- SiGe7 (I-42m): DFT (PBEsol) formation enthalpy 0.00 eV per atom
- α-V2O5 (Pmmn), +1% biaxial strain in the (001) plane: DFT (PBEsol) (remark: doubtful: two programs disagree under PBEsol) computed band gap 1.67 eV; vs measured: unstrained V2O5 (Pmmn): band gap = 2.1 eV
- ordered Sn$_{0.375}$Si$_{0.125}$Ge$_{0.5}$ (Cm, monoclinic), under uniaxial strain of -3% in the [001] direction: PET-OMat-S (machine-learned potential) (remark: without LO-TO splitting) ω$_{max}$(Γ) 326 1/cm
- AuNbTi$_{2}$ (P4/mmm, tetragonal): PET-MAD-S 1.6 (machine-learned potential) incompressibility 137 GPa